amorphous InGaZnO4, H atom (of a hydroxyl; nearest O at 0.996 and 1.80 Å; its O has Ga at 1.96 Å (which has 5 O), Zn at 2.12 Å (4 O), In at 2.40 Å (5 O)) at interstitial H (charge +1; as a hydroxyl; nearest metals Ga at 2.5 Å, Zn at 2.6 Å, Zn at 2.7 Å, In at 2.7 Å and Zn at 3.1 Å) by r²SCAN (remark: such values missed their lab check, which had only other elements; a learned potential made the glass) -> quadrupole coupling C_Q of ²H 0.207 MHz, field-gradient asymmetry η 0.05
orthorhombic TiSi (Pnma), vacancies created by randomly removing Si atoms, Si-site fraction 12%, overall site fraction 6.2/100 by PBEsol -> density 4.22 g/cm³, volume change from the perfect crystal with as many sites (uncertain by 0.5 points or more) -2.0 %
transition state of the gas-phase addition Mo((CH3)3CN)2(N(CH3)2)2 + H2 → MoH((CH3)3CNH)((CH3)3CN)(N(CH3)2)2, along the singlet reaction coordinate by ωB97X-D3(BJ) -> H-H distance (breaking bond) 1.11 Å, H-H Mayer bond order (breaking bond) 0.42, Mo-H distance (forming bond) 2.15 Å, Mo-H Mayer bond order (forming bond) 0.47, H-N distance (forming bond) 1.26 Å, H-N Mayer bond order (forming bond) 0.37
SiH3N(CH3)2 adsorbed on Mo(111) by rev-vdW-DF2 (remark: this method missed its lab check on binding energies; some starts fell apart, so it may be short-lived) -> harmonic free energy of adsorption at 10 Pa (200 °C) -0.96 eV, harmonic free energy of adsorption at 10 Pa (300 °C) -0.68 eV, harmonic free energy of adsorption at 10 Pa (400 °C) -0.40 eV
gaseous WBr, name: tungsten monobromide by B2GP-PLYP-D3(BJ)//ωB97X-D3(BJ) (remark: not checked against measurements; includes a large, rough spin-orbit shift) -> vertical ionization energy 7.87 eV, adiabatic ionization energy 7.72 eV, vertical electron affinity 1.54 eV
tetragonal Nb₃Be₂ (P4/mbm) by r²SCAN (remark: not checked against measurements) -> share of the projected density of states at the Fermi level (Nb s orbitals) 5 %, share of the projected density of states at the Fermi level (Nb p orbitals) 6 %, share of the projected density of states at the Fermi level (Nb d orbitals) 74 %, share of the projected density of states at the Fermi level (Be s orbitals) 4 %, share of the projected density of states at the Fermi level (Be p orbitals) 10 %
adsorbed CHCHCHCHCHC on Si-terminated tetragonal MoSi₂(112) by r2SCAN+rVV10//rev-vdW-DF2 (remark: the same calculation in rev-vdW-DF2 missed its lab check) -> formation energy (against CH4(g) and H2(g)) 7.23 eV
reaction Rh(NH₂)₃(g) + e⁻ → Rh(NH₂)₂⁺(g) + NH₂⁻(g) + e⁻ by r2SCAN-D4//ωB97X-D3(BJ) (remark: not checked against measurements; a ground state's spin is unsure) -> thermochemical threshold energy at 0 K 10.03 eV
amorphous oxide with a metal composition of In:Ga:Zn = 2:1:3, O atom (bonded to 1 In, 1 Ga and 2 Zn; 2.72 Å from the defect) at interstitial H (charge -1; as a hydroxyl; nearest metals Zn at 2.4 Å, Zn at 2.5 Å, In at 2.6 Å, In at 2.6 Å and In at 2.7 Å) by HSE06 on r2SCAN geometries (remark: such values missed their lab check; a learned potential made the glass; metals trap two of the electrons, and in HSE06 such forms are almost never as stable as charge +1; includes a lasting rearrangement of the glass) -> quadrupole coupling C_Q of ¹⁷O 3.79 MHz
gaseous AlFI2, name: fluorodiiodoaluminium by PBE0-D3(BJ)//ωB97X-D3(BJ) (remark: not checked against measurements) -> vertical electron affinity 0.42 eV, adiabatic electron affinity 1.64 eV, anion vertical detachment energy 2.65 eV
Si(100)-(2×1), with one Br on each dimer atom, one impact of a neutral 25 eV Ar atom, incident along the normal, on a line that passes 0.93 Å from Br 2.1 Å above the top and 0.70 Å from Si at the top, slab at 0 K, depths below the host's highest atom, negative above it by r2SCAN molecular dynamics (remark: one trajectory, not a mean) -> distance from the projectile to its nearest atom (at 38.5 fs) 2.45 Å, distance from the projectile to its nearest atom (at 47.4 fs) 2.68 Å, distance from the projectile to its nearest atom (at 69.7 fs) 1.95 Å, distance from the projectile to its nearest atom (at 97.2 fs) 3.19 Å, distance from the projectile to its nearest atom (at 117.9 fs) 3.49 Å, distance from the projectile to its nearest atom (at 159.9 fs) 4.24 Å
amorphous Ga2O3, O atom (bonded to 3 Ga at 1.84 to 1.87 Å), defect-free, quenched sample 3 by LAK on r2SCAN geometries (remark: such values missed their lab check; a learned potential made the glass) -> quadrupole coupling C_Q of ¹⁷O 5.43 MHz
[NbO(C₂H₆O₇P₂)(OH)(H₂O)₂] (solvent: water), distorted octahedral, singlet, ligand bound by 2 phosphoryl O, protonated at alcohol O and phosphoryl O ×2; ligand, in any protonation state: 1-hydroxyethane-1,1-diphosphonate by ωB97M-V/SMD//B3LYP-D4 with no outer waters -> HOMO energy -10.154 eV, LUMO energy (may be a diffuse state) 0.187 eV, continuum solvation energy -216.6 kJ/mol, dipole moment 13.27 D
reaction TiCpCl3* → TiCpCl2* + Cl* on Al-terminated Al3Ti(110) by RPBE//rev-vdW-DF2 (remark: this method puts whole depositions too far uphill) -> reaction energy (each species adsorbed separately) -0.43 eV
monoclinic HfZrO₄ (Pc), pair made of substitutional C on the O site and substitutional C on the O site, polar orthorhombic phase, alternating Hf and Zr (001) planes, 0 charge state, 4-fold coordinated O site, C1 symmetry by HSE06 at r2SCAN's lattice -> bond length C-C (at the defect) 1.360 Å
methylated amorphous SiO2 (a model of SiOCH), with 2.8 Si-CH3 and 1.4 OH per nm², reaction PhSH → SPh* + H* (by S-H scission, opening one of the surface's Si-O bonds; PhSH = benzenethiol), 1.45 nm² cell by r2SCAN+rVV10 (remark: this method missed its lab check on barriers; one patch of a glass that a learned potential made; the saddle may be that of another motion; the slab may have a lower form) -> activation barrier (from the adsorbed state) 2.21 eV, transition-state energy (relative to the separated reactants) 1.41 eV
clean As-terminated Ge(001)-(2×1), reaction 2 As (top layer) → As2(g) + a dimer vacancy (desorption of a group V dimer) at the two atoms of one dimer (bare As and bare As), in-plane supercell area 2.56 nm² by RPBE//r2SCAN+rVV10 (remark: not checked against measurements; for the first to leave a perfect terrace) -> reaction energy (to the separated products) 3.93 eV
a-TiO₂ with an OH site density of 4.1 sites/nm², reaction O-H* + MoCl5 → O-MoCl4* + HCl at a full inhibitor layer of butylphosphonic acid (bound by BuPO3H2 + OH* → PC4H10O3* + H2O; 3.4 per nm²), lateral cell area 1.46 nm², under 10 Pa of gas by transition-state theory on optB88-vdW//r2SCAN+rVV10 (remark: not checked against measurements; from a constrained structure, not a true saddle; one patch of a glass that a learned potential made; with estimated vibrations) -> log10 of the rate constant of the reaction from the adsorbed state in s⁻¹ (400 °C) -10.4
clean Cu(111) single-crystal surface, ordered monolayer of the sulfonic acid C10H5F17O3S (R-SO3H → RSO3* + ½ H2, R = 1H,1H,2H,2H-perfluorodecyl), areal density 3.04 nm⁻², 1-molecule supercell by BEEF-vdW on rev-vdW-DF2 geometries (remark: this kind of calculation missed its lab check; such changes were mostly too negative) -> change in work function on coating 0.16 eV
gas-phase protolysis Mo(CH2CHCH2)Cp(CO)2 + HI → Mo(CH2CHCH2)I(CO)2 + CpH by PBE0-D3(BJ)//ωB97X-D3(BJ) (remark: the same calculation in ωB97M-V missed its lab check on activation energies; DFT didn't confirm the whole path; the saddle lies below the separated products; part of the path wasn't followed, so the barrier may be higher) -> transition-state enthalpy at 298 K (relative to the separated reactants, singlet path) 75.2 kJ/mol
pair of neutral O and Ca atoms in vacuum, ΔE = E_pair − ΣE_atom, lowest electronic state identified by scalar-relativistic CCSD(T) (remark: not checked against measurements) -> interaction energy (0.35 Å apart) 1032.1 eV, interaction energy (0.4 Å apart) 753.2 eV, interaction energy (0.45 Å apart) 566.6 eV, interaction energy (0.5 Å apart) 428.3 eV, interaction energy (0.6 Å apart) 238.6 eV, interaction energy (0.7 Å apart) 131.5 eV
dissociation of adsorbed Ta(HBr)(NH₂)Br₂ to adsorbed Ta(NH₂)Br₂ and HBr on N-terminated ε-TaN(101̄1) by rev-vdW-DF2 (remark: this method missed its lab check; only an estimate, as no saddle converged; the top lies below the separated reactants or products) -> activation barrier from the adsorbed reactant -0.06 eV
surface dissociation step CH₂C* + * → CHC* + H* on N/Ti-terminated TiN(100) by RPBE//rev-vdW-DF2 (remark: not checked against measurements) -> reaction energy (each species adsorbed separately) 0.67 eV
gas-phase reaction Pb(OtBu)2 → Pb(OH)(OtBu) + Me2C=CH2 by PBE0-D3(BJ) -> magnitude of the transition state's imaginary frequency 1809 cm-1, C-H distance in the transition state (breaking bond) 1.358 Å, O-C distance in the transition state (breaking bond) 1.978 Å, O-H distance in the transition state (forming bond) 1.268 Å
elementary step Al(CH₃)₂F* → Al(CH₃)F* + CH₃* on Al-terminated γ-phase TiAl(110) by harmonic transition-state theory on optB88-vdW//rev-vdW-DF2 (remark: the same calculation in rev-vdW-DF2 missed its lab check on barriers) -> log10 of the forward rate constant in s⁻¹ (200 °C) 12.1, log10 of the forward rate constant in s⁻¹ (300 °C) 12.2, log10 of the forward rate constant in s⁻¹ (400 °C) 12.3, log10 of the backward rate constant in s⁻¹ (300 °C, per site at unit coverages) 10.8, log10 of the reaction probability per collision from the gas (300 °C) 0.0
CH₂CNCH* + O* → CHCNCH* + OH* on Ir(111) by rev-vdW-DF2 -> C-H distance in the transition state (breaking bond) 1.36 Å, H-O distance in the transition state (forming bond) 1.28 Å, magnitude of the transition state's imaginary frequency (rigid slab) 1464 cm-1, net Bader charge on the adsorbate in the transition state -0.88 e, zero-point correction to the forward barrier -0.14 eV
gas-phase DEA reaction SOBr + e⁻ → SO⁻ + Br by r2SCAN-D4//ωB97X-D3(BJ) (remark: not checked against measurements) -> thermochemical threshold energy at 0 K 0.98 eV
CHFI → CHI + F (gas phase) by B2GP-PLYP-D3(BJ)//ωB97X-D3(BJ) (remark: not checked against measurements; a ground state's spin is unsure) -> bond dissociation energy at 0 K 4.85 eV
gas-phase reaction [Ti(SH)4]2 → 2 Ti(SH)4 by ωB97M-V//PBE0-D3(BJ) (remark: not checked against measurements) -> dissociation enthalpy at 298 K 83.9 kJ/mol, Gibbs energy of reaction at 298 K and 1 bar 16 kJ/mol, Gibbs energy of reaction at 500 K and 1 bar -31 kJ/mol, Gibbs energy of reaction at 700 K and 1 bar -76 kJ/mol
amorphous oxide with a metal composition of In:Ga:Zn = 5:1:3, O atom (neighbours Zn at 2.05 Å (which has 4 O), In at 2.15 Å (6 O), In at 2.21 Å (5 O), In at 2.27 Å (6 O); 2.4 Å from the defect) at an O vacancy (charge +2; the missing O was bonded to 4 In; nearest metals In at 2.2 Å, In at 2.4 Å, In at 2.4 Å, In at 2.4 Å and Zn at 3.6 Å) by r2SCAN with a full core hole (remark: such values missed their lab check; a learned potential made the glass) -> shift of the onset of the O K-edge absorption (relative to the same atom without the defect) 0.13 eV, shift of the centroid of the O K-edge absorption (relative to the same atom without the defect) -0.35 eV
clean RuAl(110) surface, Cl atom (bonded to 2 Ru and Al of the surface; one of 3 alike) of reacted GeCl4 (split into ClGe (on Ru) and 3 × Cl (on Al and Ru)), θ = 1.00 nm⁻² by PBEsol ΔSCF on r2SCAN+rVV10 geometries (remark: not checked against measurements; other products may be lower) -> core-level Cl 2p3/2 binding-energy shift (relative to Cl bonded to Ge in gaseous GeCl4, after adding the adsorbate-free surface's work function) -2.69 eV
SiGe (F-43m) with Al on 6.25% of the Ge sites (1.5×10²¹ cm⁻³), ordered alloy, periodic array of neutral dopants, at the undoped r2SCAN lattice, no spin-orbit coupling by HSE06 on r2SCAN geometries (remark: this method missed its lab check) -> calculated change in the band gap (undoped host with as many holes in jellium) 0.002 eV, optical effective mass (undoped host with as many holes in jellium) 0.348 m_e, unscreened plasma energy (undoped host with as many holes in jellium) 2.41 eV